Simulation summary

Q: What does r2SCAN meta-GGA give for Ti₆ON₂ (Pnnm) (spin-orbit: if heavy)?
A: The r2SCAN square-wire resistivity ρ (w = 8 nm, T = 300 K, any SOC correction included) is 30.2 μΩ-cm.